DFT results

Compound, Symmetry, Method, Constant-volume specific heat capacity at 298 K [J g⁻¹ K⁻¹]
Ga₂GeS, I4̄2d, r²SCAN, 0.377
CrF₅, Pbcm, r2SCAN+U+rVV10, 0.784
InLaS₃Zn, Pnma, r²SCAN, 0.341
Tl3V5O14, P31m, r²SCAN, 0.382
Al₂Cr₃CuSe₈, R3m, r²SCAN, 0.356
Cu₂Se₃Si, Cc, r²SCAN, 0.354
defect chalcopyrite Ga₂S₄Zn, I4̄, r²SCAN, 0.466
half-Heusler CoNbSn, -, r²SCAN, 0.255
C₁₀H₈MnN₆O₄S₂, P1̄, r2SCAN+rVV10, 0.909
CsHoTe₃Zn, Cmcm, r2SCAN+rVV10, 0.196
Sr4MgSi2N6, Fddd, r²SCAN, 0.472
cordylite-(Ce) BaC₄Ce₂FNaO₁₂, -, r2SCAN+U, 0.496
AlAsSe₃, C2/m, r2SCAN+rVV10, 0.341
Cl₂NiO₆Se₂Sr₂, P2₁/c, r2SCAN+U, 0.475
FeO₅Ti₂, C2/c, r2SCAN+U, 0.653
LaMnO₄, I4₁/amd, r2SCAN+U, 0.446